compound; space group; system; method; result
Rb₃NiO₂ (rubidium nickel oxide); P4₂/mnm, No. 136; [110] axis strained uniaxially by +1.5%; DFT (r2SCAN); "lattice constant a 6.337 Å; lattice constant c 7.227 Å; density 3.973 g/cm³; mean distance to the nearest neighbour 2.302 Å; shortest distance from O to its first shell of neighbours 1.753 Å; longest distance from O to its first shell of neighbours 1.763 Å"
Cu₃TaS₃Te; R3m, No. 160; [11̄00] axis strained uniaxially by +2%; B3LYP; computed smallest direct gap 3.490 eV